Calculated properties

Calculations on the (100) face of Y2VAsO8 (space group #119) (10.6 Å film) with vdW-DF-cx (remark: doubtful: it includes the strain energy of another functional's geometry) yield a surface energy per unit area of 0.74 J m-2.
Calculations on neutral C_i in HfZr3NbN5 (space group #107) (50-atom cell, from the pure elements) with HSE06 hybrid DFT (remark: doubtful: it includes the strain energy of another functional's geometry) yield an E_f of 5.66 eV.
With DFT (PBEsol), we obtain for neutral V_In (4-fold site) in CuBiIn4Se8 (space group #160) (28-atom cell, from the pure elements) an E_f of 2.50 eV.
Calculations on MgAuAg3 (space group #15) with DFT (PBEsol) yield a density of states within about 0.4 eV of the Fermi energy of 0.271 states/eV per atom.
Calculations on Pt substituting for Ag in Ni3AgCu2Sn2 (space group P-4m2) (1 in 4) with r2SCAN meta-GGA yield a density of states within about 0.4 eV of the Fermi energy of 0.486 states/eV per atom.
Calculations on Ti substituting for Bi in Bi4Si3O12 (space group I-43d) (1 in 8) with rSCAN (remark: doubtful: it includes the strain energy of another functional's geometry) yield a substitutional energy of -3.02 eV.
Calculations on Y6Ga2O (space group #225) with r2SCAN meta-GGA yield a formation energy from the elements of -0.95 eV/atom.
Calculations on the (010) face of Hg3Zn2SeTe4 (space group #44) (8.9 Å film) with r2SCAN+D4 (remark: doubtful: it includes the strain energy of another functional's geometry) yield a surface energy per unit area of 0.29 J m-2.
With HSE06 hybrid DFT, we obtain for the (110) face of CaMgY2 (space group #123) (5.3 Å film) a calculated band gap of 0.00 eV.
Calculations on Ti5Ge (space group #65) with WC yield a density of states within about 0.2 eV of the Fermi energy of 1.123 states/eV per atom.
Calculations on AuCu4In (space group #216) with LAK yield a density of states within about 0.4 eV of the Fermi energy of 0.323 states/eV per atom.
With DFT (PBEsol), we obtain for the (100) face of AgAl (space group #123) (10.0 Å film) a surface energy per unit area of 1.13 J m-2.